DFT results

formula & case & method & isotropic ¹⁷O hyperfine coupling a [MHz] & axial ¹⁷O hyperfine coupling b (A∥ = a + 2b) [MHz] & quadrupole coupling eQVzz/h of ¹⁷O [MHz] & net spin on the atom (in its Voronoi cell) [electrons] \\
\hline
monoclinic HfO2 & C_O–Sc_Hf center, charge +2, spin 1/2, on the O site with 3 Hf at a mean 2.08 Å, about C1 symmetry, nucleus: O with 1 C at 1.37 Å, 1 Hf at 2.17 Å and 1 Sc at 2.24 Å, 1.37 Å from the atom with the most spin & PBEsol on HSE06 geometries & -5.84 & -21.2 & -6.87 & 0.130 \\